formula & symmetry & case & theory & ionisation energy [eV] & experiment \\
\hline
(010)-oriented monoclinic MgCd2ZnS4 surface & Cm & thickness t = 6.0 Å & DFT (PBEsol) & 6.2 & - \\
(0001)-oriented corundum-type In2O3 surface & - & thickness t = 12.1 Å & DFT-LDA & 6.8 & In2O3 (Ia-3): ionisation energy 8.15 eV \\